Relaxed structures from a DFT study of an adlayer of C2H5 on Al/Cu-terminated θ-CuAl2(101)

They can include metastable forms and reference structures, such as a clean host or a free molecule. Learned potentials proposed many of the starting structures, and made any amorphous part.

A slab (Al48C20Cu24H50), relaxed in rev-vdW-DF2 with the first 30 atoms held:
142
Lattice="12.0884 0 0 -3.0221 11.6434 0 0 0 25" pbc="T T F"
Al 3.979 2.763 6
Al 10.023 2.763 6
Al 0.957 6.644 6
Al 7.001 6.644 6
Al -2.065 10.525 6
Al 3.979 10.525 6
Cu 0 1.254 6.348
Cu 6.044 1.254 6.348
Cu 3.022 5.135 6.348
Cu 9.066 5.135 6.348
Cu 0 9.016 6.348
Cu 6.044 9.016 6.348
Al 0.957 3.626 6.696
Al 7.001 3.626 6.696
Al 3.979 7.507 6.696
Al 10.023 7.507 6.696
Al 0.957 11.388 6.696
Al 7.001 11.388 6.696
Al 2.065 1.235 7.896
Al 8.11 1.235 7.896
Al -0.957 5.116 7.896
Al 5.088 5.116 7.896
Al 2.065 8.997 7.896
Al 8.11 8.997 7.896
Cu 3.022 3.607 8.244
Cu 9.066 3.607 8.244
Cu 0 7.488 8.244
Cu 6.044 7.488 8.244
Cu 3.022 11.369 8.244
Cu 9.066 11.369 8.244
Al 5.084 2.117 8.541
Al 11.088 2.094 8.606
Al 8.021 5.923 8.569
Al 2.046 5.982 8.565
Al -1.034 9.839 8.574
Al 5.031 9.833 8.572
Al 9.973 7.462 9.573
Al 0.952 11.342 9.596
Al 0.941 3.598 9.698
Al 7.042 11.319 9.683
Al 7.088 3.588 9.757
Al 3.975 7.47 9.786
Cu 2.902 2.008 10.13
Cu -0.117 5.973 10.095
Cu 5.972 5.88 10.235
Cu 2.861 9.806 10.165
Cu 9.087 2.068 10.278
Cu 9.032 9.791 10.256
Al 6.994 0.429 10.415
Al 3.894 4.301 10.46
Al 9.867 4.477 10.545
Al 6.986 8.098 10.485
Al 0.695 0.487 10.628
Al 0.702 8.404 10.593
Al 5.007 1.921 11.344
Al 1.965 5.92 11.368
Al 4.981 9.655 11.427
Cu 2.895 0.173 11.715
Cu 9.06 0.23 11.825
Cu -0.089 4.311 11.84
Cu 9.025 7.957 11.825
Cu 5.947 4.114 11.869
Cu 2.924 8.159 11.961
Al 10.931 2.041 12.141
Al 7.925 5.795 12.118
Al 1.594 2.525 12.209
Al 4.48 6.2 12.335
Al -1.106 6.677 12.306
Al -1.29 9.648 12.282
Al 7.513 2.277 12.355
Al 7.496 9.986 12.372
Al 1.738 10.205 12.54
H 3.537 0.64 13.613
H 5.262 0.87 13.633
H -0.41 4.511 13.734
H 3.553 2.745 13.768
C 4.49 0.116 13.864
H 2.43 4.066 13.942
H 8.794 4.332 13.901
H 7.156 0.469 14.007
C 2.487 2.963 13.957
C 7.969 5.064 14.026
C -0.569 5.603 13.957
C 2.483 8.81 14.002
C 11.055 1.557 14.131
H 2.471 7.717 14.097
H 6.548 8.483 14.074
H 10.523 0.598 14.232
H 0.03 1.277 14.245
C 7.637 1.44 14.2
H 7.076 4.447 14.209
C 7.361 9.21 14.241
C -1.593 10.211 14.22
H -2.635 10.572 14.215
H 1.549 5.993 14.339
C 4.83 6.22 14.322
H 5.865 6.599 14.326
H 4.626 8.933 14.327
H 8.687 1.192 14.394
H 8.256 8.597 14.415
H -0.995 11.112 14.415
H 10.58 5.562 14.526
H 1.549 9.085 14.528
H 3.821 10.466 14.555
H 4.221 7.029 14.743
C 3.706 9.386 14.713
H 5.044 4.071 14.767
C 0.583 6.029 14.867
H 9.037 6.648 15.118
H 9.63 2.874 15.173
C 4.715 5.004 15.241
H 0.451 7.05 15.247
H -1.916 8.256 15.163
H 5.955 2.297 15.32
C 2.078 2.453 15.336
C 10.648 2.48 15.284
C 8.233 5.915 15.272
H 6.18 10.706 15.338
H 1.986 1.358 15.379
H -0.78 3.352 15.369
C -1.4 9.207 15.356
C 1.428 11.526 15.385
C 7.022 2.071 15.451
H -0.338 8.957 15.502
C 7.054 10.051 15.481
H 3.675 4.851 15.56
H 7.346 6.489 15.576
H 1.114 2.868 15.654
H 7.522 3.006 15.735
H 0.671 5.361 15.742
H 0.679 10.78 15.679
H 3.682 9.214 15.805
H 7.902 10.692 15.764
H 2.396 11.195 15.777
H 4.197 0.816 15.911
H 2.82 2.746 16.099
H 8.523 5.286 16.134
H 5.318 5.142 16.156
H 7.106 1.384 16.312
H 10.687 1.95 16.253
H 6.837 9.4 16.347
H -1.772 9.593 16.322

A slab (Al48C20Cu24H50), relaxed in rev-vdW-DF2 with the first 30 atoms held:
142
Lattice="12.0884 0 0 -3.0221 11.6434 0 0 0 25" pbc="T T F"
Al 3.979 2.763 6
Al 10.023 2.763 6
Al 0.957 6.644 6
Al 7.001 6.644 6
Al -2.065 10.525 6
Al 3.979 10.525 6
Cu 0 1.254 6.348
Cu 6.044 1.254 6.348
Cu 3.022 5.135 6.348
Cu 9.066 5.135 6.348
Cu 0 9.016 6.348
Cu 6.044 9.016 6.348
Al 0.957 3.626 6.696
Al 7.001 3.626 6.696
Al 3.979 7.507 6.696
Al 10.023 7.507 6.696
Al 0.957 11.388 6.696
Al 7.001 11.388 6.696
Al 2.065 1.235 7.896
Al 8.11 1.235 7.896
Al -0.957 5.116 7.896
Al 5.088 5.116 7.896
Al 2.065 8.997 7.896
Al 8.11 8.997 7.896
Cu 3.022 3.607 8.244
Cu 9.066 3.607 8.244
Cu 0 7.488 8.244
Cu 6.044 7.488 8.244
Cu 3.022 11.369 8.244
Cu 9.066 11.369 8.244
Al 5.055 2.085 8.524
Al 11.08 2.075 8.62
Al 8.025 5.918 8.569
Al 2.046 5.98 8.568
Al -1.059 9.821 8.604
Al 5.055 9.851 8.578
Al 0.957 11.347 9.611
Al 0.948 3.594 9.671
Al 7.039 3.555 9.672
Al 9.966 7.432 9.668
Al 7.069 11.293 9.727
Al 3.954 7.497 9.774
Cu 2.909 2.011 10.13
Cu -0.102 5.989 10.107
Cu 5.937 5.929 10.196
Cu 2.913 9.842 10.168
Cu 9.067 2.049 10.26
Al 7 0.469 10.426
Cu 9.053 9.778 10.361
Al 3.923 4.306 10.454
Al 9.96 4.402 10.539
Al 7.048 8.154 10.455
Al 0.786 8.54 10.458
Al 0.703 0.525 10.652
Al 5.021 1.954 11.356
Al 2.001 5.906 11.371
Al 5.018 9.662 11.442
Cu 2.913 0.204 11.735
Al 7.959 5.711 11.659
Cu 5.985 4.155 11.835
Cu -0.013 4.339 11.832
Cu 9.067 0.26 11.85
Cu 9.169 7.884 11.952
Cu 2.924 8.186 11.959
Al 10.975 2.104 12.118
Al 1.696 2.626 12.237
Al 4.53 6.265 12.328
Al 7.564 2.399 12.37
Al -0.485 7.081 12.371
Al -1.301 9.771 12.389
Al 7.513 10.019 12.436
Al 1.789 10.288 12.552
C 8.332 6.368 13.583
H 3.606 0.652 13.673
H 5.324 0.934 13.702
H 3.679 2.732 13.812
H 9.609 4.596 13.849
C 4.573 0.157 13.924
H 2.634 4.124 13.946
H -0.493 5.092 13.872
H 7.349 6.708 13.928
H 9.029 7.183 13.878
H 7.285 0.499 13.979
C 2.627 3.02 13.982
H 2.383 7.724 14.032
C 2.435 8.818 13.972
H 0.158 1.352 14.134
C 11.17 1.608 14.093
H 10.668 0.641 14.239
C 7.724 1.491 14.181
C -0.308 6.153 14.169
H 6.513 8.655 14.21
H 8.791 1.294 14.344
H 7.925 4.377 14.322
C 8.753 5.096 14.324
C 4.787 6.21 14.336
H 5.923 4.33 14.397
H 4.545 8.801 14.441
C 7.3 9.411 14.366
C -1.57 10.271 14.356
H -2.589 10.691 14.383
H 5.52 7.017 14.502
H 1.482 9.104 14.458
H -0.914 11.134 14.54
H 3.837 10.394 14.597
H 1.811 5.857 14.665
H -1.221 6.436 14.715
H 8.193 8.846 14.656
H 3.86 6.573 14.807
C 3.64 9.326 14.76
C 5.268 4.939 15.039
C 0.864 6.14 15.149
H -0.75 3.512 15.166
C 10.833 2.54 15.256
H 9.759 2.751 15.327
H 4.426 4.295 15.32
H 6.046 10.978 15.279
H 2.022 1.472 15.425
H 6.04 2.253 15.375
C 2.164 2.561 15.362
H 9.022 5.288 15.379
H -2.087 8.402 15.397
C 1.515 11.539 15.44
C 7.116 2.055 15.47
H -0.384 8.834 15.517
C -1.4 9.257 15.488
C 6.892 10.32 15.527
H 1.213 3.027 15.644
H 1.013 7.115 15.633
H 0.857 10.702 15.712
H 7.593 2.995 15.781
H 3.53 9.171 15.848
H 2.51 11.317 15.84
H 7.724 10.959 15.857
H 4.167 0.781 15.978
H 5.831 5.169 15.96
H 0.687 5.406 15.955
H 2.898 2.838 16.14
H 11.139 2.1 16.223
H 7.248 1.343 16.303
H 6.588 9.713 16.398
H -1.589 9.715 16.476

A slab (Al48C20Cu24H50), relaxed in rev-vdW-DF2 with the first 30 atoms held:
142
Lattice="12.0884 0 0 -3.0221 11.6434 0 0 0 25" pbc="T T F"
Al 3.979 2.763 6
Al 10.023 2.763 6
Al 0.957 6.644 6
Al 7.001 6.644 6
Al -2.065 10.525 6
Al 3.979 10.525 6
Cu 0 1.254 6.348
Cu 6.044 1.254 6.348
Cu 3.022 5.135 6.348
Cu 9.066 5.135 6.348
Cu 0 9.016 6.348
Cu 6.044 9.016 6.348
Al 0.957 3.626 6.696
Al 7.001 3.626 6.696
Al 3.979 7.507 6.696
Al 10.023 7.507 6.696
Al 0.957 11.388 6.696
Al 7.001 11.388 6.696
Al 2.065 1.235 7.896
Al 8.11 1.235 7.896
Al -0.957 5.116 7.896
Al 5.088 5.116 7.896
Al 2.065 8.997 7.896
Al 8.11 8.997 7.896
Cu 3.022 3.607 8.244
Cu 9.066 3.607 8.244
Cu 0 7.488 8.244
Cu 6.044 7.488 8.244
Cu 3.022 11.369 8.244
Cu 9.066 11.369 8.244
Al 5.066 2.098 8.529
Al 11.081 2.088 8.619
Al 8.01 5.911 8.557
Al 2.05 5.982 8.57
Al -1.037 9.837 8.588
Al 5.044 9.841 8.571
Al 9.964 7.435 9.58
Al 0.957 11.345 9.608
Al 0.949 3.598 9.673
Al 7.059 3.568 9.716
Al 7.043 11.315 9.695
Al 3.97 7.477 9.786
Cu 2.904 2.006 10.132
Cu -0.11 5.974 10.098
Cu 5.946 5.888 10.224
Cu 2.892 9.826 10.174
Cu 9.079 2.079 10.291
Cu 9.047 9.819 10.268
Al 7.02 0.455 10.42
Al 3.914 4.288 10.461
Al 7.044 8.093 10.469
Al 0.762 8.473 10.512
Al 0.691 0.538 10.636
Al 9.861 4.493 10.602
Al 5.019 1.914 11.352
Al 1.979 5.902 11.376
Al 5.022 9.654 11.416
Cu 2.897 0.186 11.731
Cu 9.088 0.247 11.841
Cu -0.064 4.321 11.83
Cu 9.14 7.943 11.808
Cu 5.964 4.107 11.868
Al 7.874 5.755 11.966
Cu 2.955 8.163 11.961
Al 10.947 2.096 12.169
Al 1.662 2.619 12.228
Al 7.54 2.343 12.422
Al 4.51 6.203 12.36
Al -0.718 6.943 12.35
Al -1.307 9.724 12.353
Al 7.523 9.973 12.379
Al 1.752 10.215 12.556
H 3.554 0.609 13.653
H 5.277 0.847 13.722
H 3.658 2.677 13.794
C 4.503 0.086 13.916
H 7.256 0.351 13.893
H 2.644 4.09 13.933
H -0.588 4.899 13.853
C 2.613 2.986 13.965
H 9.499 4.256 14.01
C 8.18 6.002 13.96
H 2.378 7.669 14.033
C 2.434 8.763 13.979
H 0.171 1.263 14.106
C 11.176 1.488 14.112
C -0.443 5.976 14.119
H 8.917 6.806 14.113
H 6.505 8.53 14.072
H 10.706 0.495 14.194
C 7.691 1.323 14.178
H 8.758 1.113 14.336
C 7.308 9.261 14.267
C -1.616 10.204 14.314
H -2.651 10.581 14.329
C 4.702 6.125 14.376
H 7.26 6.347 14.445
H 4.55 8.775 14.437
H 5.873 4.263 14.461
H 1.703 5.803 14.538
H 8.191 8.658 14.505
H 1.48 9.047 14.465
H -1 11.09 14.526
H 7.864 3.973 14.608
C 8.675 4.709 14.583
H 5.408 6.95 14.562
H -1.353 6.218 14.689
H 3.804 10.342 14.663
H 3.752 6.46 14.821
C 3.633 9.264 14.781
C 5.196 4.862 15.089
C 0.762 6.047 15.054
C 2.137 2.534 15.342
H -0.839 3.322 15.318
H -2.093 8.297 15.293
H 6.093 10.792 15.283
H 1.973 1.447 15.403
H 6.022 2.09 15.401
C 10.842 2.302 15.361
H 4.361 4.207 15.361
C -1.433 9.168 15.423
C 1.403 11.442 15.426
C 7.071 1.779 15.506
H 9.762 2.402 15.517
H 0.878 7.04 15.508
H -0.406 8.773 15.459
C 6.939 10.117 15.479
H 1.194 3.018 15.621
H 9.036 4.836 15.621
H 0.678 10.656 15.671
H 7.784 10.736 15.817
H 2.37 11.135 15.835
H 0.657 5.325 15.882
H 3.532 9.059 15.862
H 4.118 0.702 15.975
H 7.615 2.621 15.954
H 5.74 5.106 16.017
H 2.873 2.793 16.124
H 7.1 0.961 16.246
H 11.255 1.822 16.267
H 6.652 9.473 16.331
H -1.651 9.592 16.419

A slab (Al48C24Cu24H60), relaxed in rev-vdW-DF2 with the first 30 atoms held:
156
Lattice="12.0884 0 0 -3.0221 11.6434 0 0 0 25" pbc="T T F"
Al 3.979 2.763 6
Al 10.023 2.763 6
Al 0.957 6.644 6
Al 7.001 6.644 6
Al -2.065 10.525 6
Al 3.979 10.525 6
Cu 0 1.254 6.348
Cu 6.044 1.254 6.348
Cu 3.022 5.135 6.348
Cu 9.066 5.135 6.348
Cu 0 9.016 6.348
Cu 6.044 9.016 6.348
Al 0.957 3.626 6.696
Al 7.001 3.626 6.696
Al 3.979 7.507 6.696
Al 10.023 7.507 6.696
Al 0.957 11.388 6.696
Al 7.001 11.388 6.696
Al 2.065 1.235 7.896
Al 8.11 1.235 7.896
Al -0.957 5.116 7.896
Al 5.088 5.116 7.896
Al 2.065 8.997 7.896
Al 8.11 8.997 7.896
Cu 3.022 3.607 8.244
Cu 9.066 3.607 8.244
Cu 0 7.488 8.244
Cu 6.044 7.488 8.244
Cu 3.022 11.369 8.244
Cu 9.066 11.369 8.244
Al 11.127 2.13 8.493
Al 7.912 5.845 8.531
Al -1.122 9.81 8.511
Al 5.085 2.137 8.621
Al 2.02 5.987 8.568
Al 5.068 9.848 8.552
Al 9.905 7.479 9.368
Al 0.92 11.336 9.385
Al 7.093 11.294 9.744
Al 7.052 3.566 9.831
Al 0.966 3.652 9.77
Al 3.966 7.439 9.812
Cu 2.938 1.88 10.175
Cu -0.239 6.063 10.242
Cu 2.986 9.799 10.181
Cu 9.042 2.111 10.282
Cu 5.905 5.818 10.29
Al 7.126 0.438 10.441
Al 1.076 0.132 10.548
Al 3.768 4.266 10.523
Al 9.839 4.61 10.502
Al 0.699 8.603 10.494
Cu 8.971 9.615 10.487
Al 7.228 7.862 10.632
Al 11.313 2.032 11.135
Al 1.873 5.95 11.373
Al 5.222 9.664 11.354
Al 4.896 1.65 11.573
Cu 0.35 11.207 11.648
Cu 9.565 7.057 11.657
Cu 9.137 0.296 11.934
Cu 5.699 4.019 11.913
Cu -0.027 4.279 12.008
Cu 2.921 8.101 11.999
Al 1.652 2.283 12.234
Al 7.777 5.47 12.167
Al -1.356 9.194 12.27
Al 7.38 2.289 12.44
Al 2.516 10.405 12.66
Al 7.681 10.191 12.767
Al 4.122 5.929 12.937
H 0.922 7.838 13.238
H 10.295 3.286 13.258
Al -0.961 6.17 13.253
H 11.69 0.792 13.36
H 10.05 1.301 13.36
H 5.816 7.821 13.353
H -0.697 11.242 13.491
C 1.652 8.57 13.628
C 10.693 0.449 13.69
H 2.959 3.901 13.717
H 0.999 9.473 13.689
C 10.814 4.118 13.751
H 4.278 8.447 13.813
C 4.898 7.539 13.886
C -1.266 10.386 13.918
H -2.296 10.783 13.91
H 9.925 4.755 13.988
H 7.454 7.954 13.982
H 9.076 8.497 13.971
H 1.977 5.271 14.136
C 7.278 5.342 14.116
H 6.706 6.272 14.065
H 3.807 0.636 14.238
H 6.177 0.579 14.209
C 2.026 1.904 14.185
H 6.497 4.564 14.19
C 3.005 4.864 14.236
C 8.057 8.835 14.222
H 4.172 2.359 14.297
C 7.87 2.22 14.409
H 8.68 2.962 14.44
H 5.288 10.742 14.396
C 3.141 11.143 14.4
H 1.347 1.1 14.501
H 8.364 1.256 14.551
C 3.45 1.595 14.633
H 1.679 2.8 14.704
H -0.227 2.654 14.935
H -0.374 7.947 14.864
C 2.073 8.186 15.036
C -0.622 3.664 15.05
C -0.9 7.011 15.062
H 2.414 7.146 15.068
H 10.135 7.338 15.109
C 4.437 10.739 15.096
H 2.291 10.993 15.091
C 10.621 0.429 15.227
H 0.21 4.31 15.357
C 8.082 5.396 15.411
H 8.74 6.27 15.427
C 5.152 7.238 15.38
H 2.88 8.817 15.409
C -0.827 10.255 15.377
H 6.253 3.3 15.485
H 4.403 9.732 15.529
H 0.256 10.106 15.48
H 10.316 1.404 15.628
C 6.93 2.445 15.603
H 8.703 4.509 15.591
H 5.347 6.181 15.584
H 6.895 11.337 15.62
H 11.608 0.196 15.651
H 3.534 1.544 15.734
C 3.312 4.637 15.719
C 8.009 9.085 15.736
H 6.298 1.572 15.806
H 6.02 7.794 15.752
H 1.251 8.279 15.759
H 10.745 3.641 15.885
H 4.329 4.249 15.885
H -1.32 9.425 15.897
H -1.063 11.179 15.935
H 4.676 11.423 15.929
H 4.298 7.52 16.003
H 7.023 9.415 16.087
H 8.73 9.842 16.058
H 2.617 3.903 16.165
H 7.41 5.485 16.283
H 3.218 5.559 16.31
H 8.25 8.16 16.289
C -0.508 6.489 16.446
H 7.522 2.631 16.517
H 0.519 6.096 16.486
H -1.178 5.69 16.791
H -0.57 7.301 17.195

A slab (Al48C24Cu24H60), relaxed in rev-vdW-DF2 with the first 30 atoms held:
156
Lattice="12.0884 0 0 -3.0221 11.6434 0 0 0 25" pbc="T T F"
Al 3.979 2.763 6
Al 10.023 2.763 6
Al 0.957 6.644 6
Al 7.001 6.644 6
Al -2.065 10.525 6
Al 3.979 10.525 6
Cu 0 1.254 6.348
Cu 6.044 1.254 6.348
Cu 3.022 5.135 6.348
Cu 9.066 5.135 6.348
Cu 0 9.016 6.348
Cu 6.044 9.016 6.348
Al 0.957 3.626 6.696
Al 7.001 3.626 6.696
Al 3.979 7.507 6.696
Al 10.023 7.507 6.696
Al 0.957 11.388 6.696
Al 7.001 11.388 6.696
Al 2.065 1.235 7.896
Al 8.11 1.235 7.896
Al -0.957 5.116 7.896
Al 5.088 5.116 7.896
Al 2.065 8.997 7.896
Al 8.11 8.997 7.896
Cu 3.022 3.607 8.244
Cu 9.066 3.607 8.244
Cu 0 7.488 8.244
Cu 6.044 7.488 8.244
Cu 3.022 11.369 8.244
Cu 9.066 11.369 8.244
Al 11.125 2.136 8.495
Al 7.989 5.88 8.521
Al 2.016 5.994 8.543
Al 5.118 2.138 8.597
Al -1.063 9.848 8.553
Al 5.05 9.855 8.551
Al 9.918 7.471 9.435
Al 0.967 11.301 9.554
Al 7.094 11.269 9.731
Al 0.942 3.673 9.758
Al 3.972 7.453 9.805
Al 7.079 3.616 9.873
Cu 2.989 2.008 10.13
Cu 9.044 2.069 10.208
Cu 6.016 5.891 10.198
Cu -0.233 5.993 10.157
Cu 2.955 9.795 10.225
Al 1.086 0.261 10.522
Al 7.088 0.433 10.466
Al 3.891 4.398 10.509
Al 9.891 4.505 10.47
Cu 9.057 9.7 10.507
Al 7.233 8.004 10.593
Al 0.58 8.46 10.591
Al 11.288 2.059 11.157
Al 1.834 5.957 11.319
Al 5.205 9.706 11.355
Al 5.027 1.905 11.465
Cu 3.258 0.139 11.79
Cu 9.685 7.604 11.812
Cu 9.188 0.343 11.894
Cu 5.796 4.189 11.995
Cu -0.078 4.36 12.044
Al 8.024 5.696 11.973
Cu 2.824 8.115 11.996
Al 1.671 2.414 12.181
Al 7.513 2.378 12.367
Al -1.162 9.816 12.363
Al 2.124 10.39 12.696
Al 7.759 10.278 12.788
Al 3.73 5.363 13.116
H 5.452 7.296 13.146
H 10.379 3.326 13.277
H 10.112 1.34 13.41
Al -1.127 6.29 13.375
H 11.776 0.884 13.457
H 1.531 7.636 13.604
H 3.941 7.982 13.649
C 10.777 0.508 13.74
H 6.312 0.752 13.798
C 10.804 4.194 13.799
H 6.78 6.45 13.786
C 4.568 7.07 13.752
H 0.591 9.031 13.848
H 6.495 4.747 13.938
H 9.848 4.758 13.946
C 7.315 5.499 13.852
H 8.269 8.083 13.869
H 6.558 8.422 13.93
C 1.645 8.7 13.894
H 4.15 1.168 13.959
H 5.282 11.112 14.018
C 2.093 1.853 14.065
C 3.132 11.357 14.111
H 1.703 0.829 14.15
C 7.535 8.85 14.183
H 1.587 4.416 14.252
C -1.617 9.994 14.337
H -2.474 10.684 14.273
C 7.92 2.357 14.36
H 4.007 2.873 14.384
H 8.713 3.111 14.419
C 3.543 1.888 14.527
H 8.418 1.406 14.571
C 2.463 4.96 14.627
H -2.062 9.036 14.629
H 4.482 9.673 14.594
C 4.436 10.769 14.634
H 1.476 2.466 14.73
H 2.125 6.012 14.677
H 2.399 11.424 14.932
H -0.226 2.811 15.073
H 8.813 6.385 15.12
H -0.337 7.946 15.078
H 0.187 11.033 15.099
C -0.757 3.762 15.164
C 8.087 5.564 15.163
C -0.578 6.891 15.217
C 10.644 0.423 15.268
H 6.195 3.429 15.264
H 0.399 6.398 15.344
C 4.856 6.908 15.255
H 8.63 4.651 15.428
C 2.122 8.765 15.352
C 6.888 2.6 15.468
H 5.456 6.014 15.468
H 3.196 8.627 15.464
C -0.699 10.496 15.463
H 3.647 1.626 15.595
H 6.272 1.711 15.648
H -0.072 4.481 15.623
H 6.773 11.458 15.585
H 10.505 1.416 15.714
H 5.393 7.771 15.676
C 7.594 9.008 15.709
H 4.637 11.063 15.681
H 8.523 11.628 15.718
H 3.928 6.797 15.825
H 1.879 9.726 15.818
H 10.504 3.599 15.876
H 7.419 5.777 16.016
H 1.636 7.984 15.959
C 2.82 4.502 16.056
H 8.492 9.532 16.061
H 6.723 9.551 16.102
H -0.343 9.663 16.085
H -1.231 11.187 16.139
H 3.899 4.404 16.241
H 7.589 8.021 16.197
H 2.374 3.524 16.288
H 7.4 2.836 16.417
C -1.345 6.783 16.542
H 9.87 7.452 16.567
H 2.431 5.209 16.809
H 10.385 5.77 16.769
H -0.692 7.088 17.38

A slab (Al48C24Cu24H60), relaxed in rev-vdW-DF2 with the first 30 atoms held:
156
Lattice="12.0884 0 0 -3.0221 11.6434 0 0 0 25" pbc="T T F"
Al 3.979 2.763 6
Al 10.023 2.763 6
Al 0.957 6.644 6
Al 7.001 6.644 6
Al -2.065 10.525 6
Al 3.979 10.525 6
Cu 0 1.254 6.348
Cu 6.044 1.254 6.348
Cu 3.022 5.135 6.348
Cu 9.066 5.135 6.348
Cu 0 9.016 6.348
Cu 6.044 9.016 6.348
Al 0.957 3.626 6.696
Al 7.001 3.626 6.696
Al 3.979 7.507 6.696
Al 10.023 7.507 6.696
Al 0.957 11.388 6.696
Al 7.001 11.388 6.696
Al 2.065 1.235 7.896
Al 8.11 1.235 7.896
Al -0.957 5.116 7.896
Al 5.088 5.116 7.896
Al 2.065 8.997 7.896
Al 8.11 8.997 7.896
Cu 3.022 3.607 8.244
Cu 9.066 3.607 8.244
Cu 0 7.488 8.244
Cu 6.044 7.488 8.244
Cu 3.022 11.369 8.244
Cu 9.066 11.369 8.244
Al 5.042 2.092 8.569
Al 11.086 2.091 8.57
Al 2.02 5.973 8.57
Al 8.064 5.973 8.569
Al -1.002 9.854 8.569
Al 5.042 9.854 8.57
Al 0.988 3.565 9.7
Al 7.032 3.565 9.7
Al 4.01 7.446 9.7
Al 10.054 7.446 9.7
Al 0.988 11.328 9.7
Al 7.031 11.327 9.7
Cu 2.91 2.008 10.168
Cu 8.954 2.008 10.168
Cu -0.113 5.889 10.168
Cu 5.932 5.889 10.168
Cu 2.91 9.77 10.168
Cu 8.953 9.77 10.168
Al 0.887 0.385 10.513
Al 6.931 0.385 10.513
Al 3.908 4.266 10.513
Al 9.953 4.266 10.513
Al 0.887 8.147 10.513
Al 6.931 8.147 10.513
Al 4.908 1.863 11.615
Al 10.953 1.863 11.614
Al 1.886 5.744 11.615
Al 7.931 5.744 11.614
Al -1.135 9.625 11.614
Al 4.908 9.625 11.615
Cu 2.986 0.247 11.865
Cu 9.03 0.247 11.866
Cu -0.036 4.128 11.865
Cu 6.008 4.128 11.865
Cu 2.986 8.009 11.866
Cu 9.03 8.009 11.865
Al 1.402 2.164 12.439
Al 7.446 2.164 12.439
Al 4.424 6.045 12.439
Al 10.469 6.045 12.439
Al 1.403 9.927 12.439
Al 7.446 9.926 12.439
C 4.392 1.126 13.476
C 10.437 1.126 13.475
C 1.37 5.007 13.476
C 7.415 5.008 13.475
C -1.652 8.888 13.475
C 4.392 8.889 13.476
H 5.252 0.486 13.71
H 11.297 0.486 13.709
H 2.23 4.367 13.71
H 8.275 4.368 13.709
H -0.792 8.248 13.708
H 5.252 8.249 13.71
H 3.539 0.482 13.767
H 9.583 0.482 13.767
H 0.516 4.363 13.767
H 6.561 4.363 13.767
H 3.539 8.244 13.767
H 9.583 8.244 13.767
H 3.516 3.006 14.101
H 9.56 3.007 14.1
H 0.494 6.888 14.101
H 6.538 6.888 14.1
H -2.528 10.768 14.1
H 3.516 10.769 14.101
H 5.256 2.951 14.257
H 11.301 2.951 14.257
H 2.234 6.832 14.258
H 8.278 6.833 14.256
H -0.788 10.714 14.255
H 5.256 10.713 14.259
C 4.351 2.352 14.376
C 10.395 2.352 14.375
C 1.328 6.233 14.376
C 7.372 6.233 14.375
C -1.693 10.114 14.374
C 4.35 10.114 14.377
C 1.392 1.842 14.513
C 7.437 1.843 14.513
C 4.415 5.723 14.513
C 10.458 5.723 14.512
C 1.392 9.604 14.512
C 7.437 9.605 14.513
H 0.506 1.206 14.617
H 6.55 1.207 14.618
H 3.528 5.087 14.618
H 9.572 5.088 14.617
H 0.505 8.969 14.617
H 6.55 8.969 14.618
H 2.226 1.157 14.692
H 8.27 1.157 14.691
H -0.797 5.038 14.692
H 5.248 5.038 14.691
H 2.225 8.919 14.692
H 8.27 8.919 14.692
H 4.246 2.099 15.447
H 10.29 2.099 15.446
H 1.224 5.98 15.447
H 7.268 5.98 15.446
H -1.797 9.861 15.445
H 4.245 9.861 15.447
C 1.376 2.837 15.683
C 7.421 2.837 15.683
H 0.496 3.495 15.695
H 2.265 3.482 15.723
H 6.54 3.495 15.695
H 8.309 3.483 15.722
C -1.646 6.718 15.682
C 4.399 6.718 15.683
H -0.758 7.364 15.722
H 3.518 7.376 15.695
H 5.287 7.364 15.723
H 9.562 7.376 15.694
C 1.376 10.599 15.683
C 7.421 10.599 15.683
H 2.264 11.245 15.723
H 8.31 11.245 15.722
H 0.495 11.257 15.695
H 6.541 11.257 15.695
H 1.353 2.273 16.633
H 7.399 2.274 16.633
H 4.376 6.154 16.633
H 10.419 6.155 16.633
H 1.353 10.035 16.633
H 7.399 10.036 16.633
